{"compound": "rutile SnO2", "space_group": "P42/mnm", "system": "interstitial Mg, charge +2, no free-carrier scattering, 1e20 defects/cm³, 300 K, relaxation-time approximation", "method": "r2SCAN + T-matrix and Boltzmann transport", "remark": "this method missed its lab check on dopants that give free carriers; the defect's scattering is probably a little low", "phonon frequency (below which 50% of the heat is carried) [THz]": 2.4, "phonon mean free path (below which 50% of the heat is carried) [nm]": 95}
{"compound": "clean Si(111)-(2×2) adatom–rest-atom surface", "system": "etch step CF4(g) → CF3 (on 1 Si) + F (on 1 Si), with the surface's Si-Si parted (CF4 breaking its C-F bond), 1.54 nm² cell", "method": "r2SCAN+rVV10", "zero-point correction to the activation barrier (from the adsorbed state) [eV]": -0.05, "zero-point correction to the transition-state energy (relative to the separated reactants) [eV]": -0.04, "zero-point correction to the adsorption energy before reaction [eV]": 0.01, "zero-point correction to the reaction energy (from the separated reactants to the product) [eV]": 0.00}
{"compound": "fluorinated bixbyite In2O3(111), F areal density 3.4 × 10¹⁴ cm⁻²", "system": "ligand transfer F* + Hacac → acac* + HF, which hands acac to a top In atom (originally bonded to 3 O and 3 F), 1.78 nm² cell", "method": "ωB97M-V//r2SCAN+rVV10", "remark": "r2SCAN+rVV10 missed its lab check on barriers; a barrierless path may exist; a higher saddle may lie on the way; a more strongly bound state lies off this path; no saddle was found; the barrier may be largely the molecule's release from another site; the ligand ends on another atom; the reagent may bind far more strongly at the surface's O", "overall barrier (largest rise from any state to a later one, desorption included) [eV]": 0.63}
{"compound": "β-Si3N4", "space_group": "P63/m, no. 176", "system": "rhenium-for-silicon substitution (Re_Si), charge 0, spin 1/2, about Cs symmetry, nucleus: Si with 4 N at 1.71 to 1.75 Å, 2.98 Å from the atom with the most spin, mean of 2 alike", "method": "hybrid DFT (HSE06)", "remark": "the isotropic part lacks core polarization", "isotropic ²⁹Si hyperfine coupling a [MHz]": -1.48, "axial ²⁹Si hyperfine coupling b (A∥ = a + 2b) [MHz]": -0.97}
{"compound": "cubic Y2O3", "system": "nitrogen–nitrogen defect pair (N_O–N_O), charge +1, spin 1/2, about C2 symmetry, nucleus: O with 4 Y at 2.24 to 2.33 Å, 2.97 Å from the atom with the most spin, mean of 2 alike", "method": "hybrid DFT (HSE06)", "principal ¹⁷O hyperfine value (smallest in size) [MHz]": 0.33, "principal ¹⁷O hyperfine value (middle in size) [MHz]": 0.68, "principal ¹⁷O hyperfine value (largest in size) [MHz]": 0.71, "core-polarization part of the isotropic ¹⁷O hyperfine coupling [MHz]": -0.13}
{"compound": "reaction MoCp(CO)2(NO)* + H* → Mo(CO)2(NO)* + CpH* on Mo(111)", "method": "r2SCAN+rVV10//rev-vdW-DF2", "remark": "this method puts whole depositions too far uphill; an adsorbate's ring lies on the surface, and has nearly left its metal", "reaction energy (each species adsorbed separately) [eV]": 0.48}
{"compound": "amorphous indium-zinc oxide (2:1 In:Zn)", "system": "O atom (bonded to 3 In; to 4 In without the defect; 2.30 Å from the defect) at an O vacancy (charge +2; the missing O was bonded to 3 In; nearest metals In at 2.1 Å, In at 2.5 Å, In at 2.8 Å, Zn at 3.0 Å and Zn at 3.3 Å)", "method": "DFT (r2SCAN)", "remark": "not checked against measurements; a learned potential made the glass; includes a lasting rearrangement of the glass; without the cell's charged background, about 0.2 eV higher per unit of positive charge; with the core hole its sign may differ", "initial-state O 1s binding-energy shift (relative to its element's mean in the defect-free film) [eV]": 0.12, "initial-state O 1s binding-energy shift (relative to the same atom without the defect) [eV]": 0.21}
{"compound": "hydroxylated (0001) surface of α-Al2O3 with a bridging OH density of 15.3 nm⁻²", "system": "reaction O-H* + MnCp2 → O-Mn(C5H5)* + CpH (first ligand exchange), 1.37 nm² cell", "method": "HSE06-D3(BJ)//r2SCAN+rVV10", "remark": "not checked against measurements", "adsorption energy before reaction (negative if bound) [eV]": -0.63, "reaction energy (from the separated reactants to the separated products) [eV]": 0.09, "reaction energy (from the separated reactants to the separated products, at the best site found) [eV]": -0.96, "reaction energy (from the separated reactants to the adsorbed products, before desorption) [eV]": -0.62, "desorption energy of the gaseous product [eV]": 0.72}
{"compound": "α-cristobalite SiO2(101) with 4.9 Q³ silanols/nm²", "system": "F atom (in F4W; bonded to W; one of 2 alike) of the adsorbed product of the step O-H* + O-WF5* → (O)2WF4* + HF (earlier: WF6 binds at O-H and loses F as HF), coverage 0.61 per nm²", "method": "r2SCAN on r2SCAN+rVV10 geometries", "remark": "the product may have lower forms", "Bader charge of F (ground state) [e]": -0.59, "range of the initial-state F 1s shifts over the like atoms (highest less lowest) [eV]": 0.05}
{"compound": "2H-AlN", "system": "gallium–zirconium defect pair (Ga_Al–Zr_Al), charge +1, atom: Zr with 5 N at 2.04 to 2.90 Å, part of the defect", "method": "DFT (r2SCAN)", "Bader charge of Zr (ground state) [e]": 2.28}
{"compound": "Al3Zr", "space_group": "I4/mmm, no. 139", "system": "isolated 1.27 nm thick (110) slab, D023 structure, 9 atomic layers, both faces Al-terminated, 300 K, current along [1-10]", "method": "PBEsol on rescaled r2SCAN geometries", "remark": "not checked against measurements", "ballistic conductance per width [G₀/nm]": 4.19, "ballistic conductance per cross-sectional area [×10¹⁵ S/m²]": 0.256, "ratio to the bulk's ballistic conductance per area": 0.589, "ratio to the bulk's conductivity (at the same constant relaxation time)": 0.336}
{"compound": "polar Pca2₁ phase of Hf0.5Zr0.5O2 doped with N on 3.12% of anion sites and compensated by vacancies on 1.56% of O sites", "system": "clamped to the polar phase's (001) plane at 0% biaxial strain, in its own lowest orientation, one quasi-random Hf16Zr16O61N2 cell", "method": "r2SCAN+rVV10", "remark": "not checked against measurements", "shortest edge of the pseudocubic cell [Å]": 5.042, "middle edge of the pseudocubic cell [Å]": 5.082, "longest edge of the pseudocubic cell [Å]": 5.247}
{"compound": "ordered AlSb0.75As0.25", "space_group": "P-43m, no. 215", "system": "chlorine interstitial (Cl_i), an ordered alloy", "method": "hybrid DFT (HSE06)", "distance from the Cl atom to its nearest neighbour, Al (charge +1) [Å]": 2.27}
{"compound": "β-Ga2O3", "space_group": "C2/m", "system": "Mg on Ga's site next to N on O's site, charge 0, on the O site with 3 Ga at 1.84 to 1.94 Å and the Ga site with 6 O at 1.94 to 2.07 Å", "method": "DFT (r2SCAN)", "remark": "such values missed their lab check, which had only other elements", "initial-state Ga 2p binding-energy shift from the perfect crystal (mean over 2 atoms 2.6 Å from the defect's centre) [eV]": 0.12, "initial-state Ga 2p binding-energy shift from the perfect crystal (mean over 2 atoms 3.0 Å from the defect's centre) [eV]": 0.52, "initial-state Ga 2p binding-energy shift from the perfect crystal (mean over 2 atoms 3.2 Å from the defect's centre) [eV]": -0.26}
{"compound": "monoclinic HfO2", "space_group": "P21/c, no. 14", "system": "lanthanum–lanthanum defect pair (La_Hf–La_Hf), charge -1, spin 1/2, about C1 symmetry, nucleus: La with 7 O at 2.24 to 2.44 Å, part of the defect, 4.36 Å from the atom with the most spin", "method": "hybrid DFT (HSE06)", "remark": "this charge is never the stable one; the isotropic part lacks core polarization", "principal ¹³⁹La hyperfine value (smallest in size) [MHz]": 5.69, "principal ¹³⁹La hyperfine value (middle in size) [MHz]": 5.77, "principal ¹³⁹La hyperfine value (largest in size) [MHz]": 14.6}
{"compound": "trigonal YOF", "system": "arsenic-for-oxygen substitution (As_O), with the pure elements as reservoirs", "method": "rev-vdW-DF2 with HSE06 band edges", "remark": "not checked against measurements", "formation energy with Fermi level in mid gap [eV]": 9.46, "most stable charge with Fermi level in mid gap [e]": -1}
{"compound": "a-InGaZnO (In:Ga:Zn = 2:1:1)", "system": "O atom (bonded to 2 Ga and 1 Zn; to 2 Ga and 2 Zn without the defect; 2.27 Å from the defect) at an O vacancy holding two H (charge 0; as two H on metals; the missing O was bonded to 1 In, 2 Ga and 1 Zn; nearest metals Ga at 1.7 Å, Zn at 1.8 Å, In at 2.2 Å, Ga at 3.1 Å and In at 3.7 Å)", "method": "LAK on r2SCAN geometries", "remark": "such values missed their lab check; a learned potential made the glass", "quadrupole coupling C_Q of ¹⁷O [MHz]": 4.67}
{"compound": "amorphous gallium-zinc oxide (5:1 Ga:Zn)", "system": "O atom (bonded to 3 Ga; 2.50 Å from the defect) at an O vacancy (charge +2; the missing O was bonded to 3 Ga; nearest metals Ga at 1.8 Å, Ga at 2.0 Å, Ga at 2.4 Å, Ga at 3.2 Å and Ga at 3.2 Å)", "method": "LAK on r2SCAN geometries", "remark": "such values missed their lab check; a learned potential made the glass", "quadrupole coupling C_Q of ¹⁷O [MHz]": 6.24}
{"compound": "elementary step Al(C2H5)3* → Al(C2H5)2* + C2H5* over the Al termination of Al3Ta(110) in the presence of preadsorbed iodine (5.0 atoms/nm²)", "system": "1.4 nm² cell", "method": "optB88-vdW//rev-vdW-DF2", "remark": "the same calculation in rev-vdW-DF2 missed its lab check on clean surfaces' barriers; the saddle has no imaginary mode on a rigid slab; any barrier to entering the layer is left out", "energy of the transition state relative to the gas-phase reactant [eV]": -0.75}
{"compound": "amorphous In-Ga-Zn oxide (In:Ga:Zn = 1:2:1)", "system": "In atom (bonded to 5 O at 2.05 to 2.46 Å), defect-free, quenched sample 5", "method": "DFT (r2SCAN)", "remark": "such values missed their lab check, which had only other elements; a learned potential made the glass", "quadrupole coupling C_Q of ¹¹⁵In [MHz]": 329, "field-gradient asymmetry η": 0.63}
{"compound": "tetragonal SrTiO3", "space_group": "I4/mcm", "system": "vanadium (V, which isn't a vacancy) on Ti's site, charge -1, spin 1, about C1 symmetry, nucleus: O with 1 Ti at 1.92 Å, 1 V at 1.97 Å and 3 Sr at 2.66 to 2.84 Å, 1.97 Å from the atom with the most spin", "method": "PBEsol on HSE06 geometries", "remark": "some of the distortion may be the host's own", "isotropic ¹⁷O hyperfine coupling a [MHz]": 2.96, "axial ¹⁷O hyperfine coupling b (A∥ = a + 2b) [MHz]": -1.22, "quadrupole coupling eQVzz/h of ¹⁷O [MHz]": -1.13, "net spin on the atom (in its Voronoi cell) [electrons]": 0.003}
{"compound": "Pca2₁ Hf0.75Zr0.25O2 with 12.5% Sc on cation sites, compensated by vacancies on 3.12% of O sites", "system": "stress-free, one quasi-random Hf21Zr7Sc4O62 cell, uniform polarization reversal through the tetragonal structure", "method": "DFT (r2SCAN)", "remark": "the same calculation in r2SCAN+rVV10 missed its lab check; real films switch at far lower fields", "intrinsic coercive field from the path's steepest slope (forward) [MV/cm]": 6.9, "intrinsic coercive field from the path's steepest slope (backward) [MV/cm]": 6.7}
{"compound": "further O atom added to Rh(211) with an existing O coverage of 5.6 atoms nm⁻²", "system": "1.78 nm² cell", "method": "rev-vdW-DF2", "remark": "this method missed its lab check on clean surfaces; the layer rearranges into a higher form than its reference, and a lower one may exist", "formation energy (against H2O(g) and H2(g)) [eV]": 0.81}
{"compound": "gas-phase reaction Ni(acac)2 + HCOOH → Ni(HCOO)(acac) + Hacac", "system": "Hacac: acetylacetone (enol), acac: acetylacetonate", "method": "PBE0-D3(BJ)//ωB97X-D3(BJ)", "remark": "the same calculation in ωB97M-V missed its lab check on transition metals' reaction enthalpies; a ground state's spin is unsure", "reaction enthalpy at 298 K [kJ/mol]": 30.1}